B1 SrS
functional: GW (G₀W₀@PBE)
calculated smallest direct gap: 4.656 eV
measured: smallest direct gap 4.83 eV (NaCl structure, 2 K, at X)

InPb₂VO₆ (Amm2, orthorhombic), constrained to the ScPb₂VO₆ lattice
functional: LDA
calculated smallest direct gap: 2.258 eV